DFT results

- Li2PdO2 in Immm, (010) surface, 5.7 Å film: PBEsol electron affinity 3.29 eV
- Ni2CuAl in Pmm2: PET-OMat-S (machine-learned potential) (remark: without LO-TO splitting) highest optical phonon frequency at Γ 316 cm⁻¹
- TaC (tantalum carbide), (001)-oriented film, approximately 11 Å thick, with Nb on the outermost Ta sites: PBE+SOC density of electronic states g(E) within roughly 0.2 eV on either side of the Fermi level 0.325 states/eV per atom
- 1T-PtSe2 in P-3m1, sheet, 2 layers: LDA ionization energy 5.04 eV
- HfSc5FeSb2 in Amm2: SCAN formation energy -0.53 eV per atom
- Bi2Sb2Se3Te3 in Pm, sheet, 2 layers: PBE+D3(BJ) cleavage energy Ecl 0.46 J/m^2
- HfZrTi2Si4 in No. 6: r2SCAN (remark: doubtful: it includes the strain energy of another functional's geometry) formation energy -0.83 eV per atom
- hexagonal WO3 in P6/mmm: PBE formation energy -2.13 eV per atom [lab value: WO3 (P21/c): formation enthalpy = -200 kcal/mol]
- NbWSe2Te2 in P-6m2: PBE+rVV10L (remark: doubtful) density of electronic states g(E) within roughly 0.4 eV on either side of the Fermi level 0.496 states/eV per atom
- PdNiInSb, (100) film, about 7 Å thick (on the ordered crystal's own axes), with Ga for the outermost In: PBEsol vacuum work function 4.61 eV
- PbSb2Te4, In(Pb) in a sheet, substituted fraction x = 1/4: MS2 (remark: doubtful: the moment doesn't fit the electron count, so bands are partly filled on this k-mesh) total magnetization of the cell 0.736 μB, largest local magnetic moment (spin contribution) 0.138 μB
- A15 Nb3Ga in No. 223, Cd(Ga), doped with 25% cadmium: PBE density of electronic states g(E) within roughly 0.4 eV on either side of the Fermi level 1.192 states/eV per atom
- (11-20) SnGe2S3 surface in No. 156, 5.8-Å-thick slab: LAK ionization energy 4.42 eV
- TaMo in No. 221: PBEsol volume 16.3 Å3/atom
- (001) RuIr surface in No. 59, 19.0-Å-thick slab: PBE vacuum work function 4.78 eV
- (111) L12 TiPd3 surface, 6.7-Å-thick slab: PBE density of electronic states g(E) within roughly 0.2 eV on either side of the Fermi level 0.469 states/eV per atom
- Li3NbTe3S in No. 160: PBEsol hole eff. mass (directional harmonic avg.) 0.929 m0, G_VRH 4.46 GPa, Hill-averaged Young's modulus 11.57 GPa, ω_max(Γ) of the simulation cell 455.9 cm⁻¹, formation energy referenced to the P-43m phases of Li3NbS4 and Li3NbTe4 -7.766 meV per atom, νH 0.296
- Zn4Cd4S4Se3Te in Pm: r2SCAN+D4 hole eff. mass (directional harmonic avg.) 0.328 m0, formation energy referenced to the Pm phases of Cd8S4Se3Te and Zn8S4Se3Te 17.79 meV per atom
- TaSiAs in No. 129, Ge(Si), substituted fraction x = 1/8: PBE (remark: doubtful: it includes the strain energy of another functional's geometry) ΔE_sub 0.55 eV
- (010) AuCuSn2 surface in No. 58, 3.6-Å-thick slab: PBEsol density of electronic states g(E) within roughly 0.2 eV on either side of the Fermi level 0.532 states/eV per atom
- Pd6GeSi2 in No. 157, neutral V(Pd) (4-fold site), calculated in a cell of 27 atoms: r2SCAN average outward movement of the atoms coordinating the defect site -0.074 Å, displacement d_max of the most displaced host atom 0.340 Å
- Cd6S5Se in P3m1, neutral S vacancy (site 1 of 5), 36-atom cell, from the pure elements: MACE-MPA-0 (machine-learned potential) E_form 2.81 eV
- (010) Mo3Al surface in No. 71, 8.8-Å-thick slab: PBEsol calculated energy gap 0.00 eV [lab value: bulk Mo3Al (A15, Pm-3n): band gap = 0 eV (a metal, no gap)]
- (100) alpha-ThSi2-type lanthanum disilicide surface, 6.5-Å-thick slab: PET-OMat-S (machine-learned potential) surface energy per unit area 0.95 J/m^2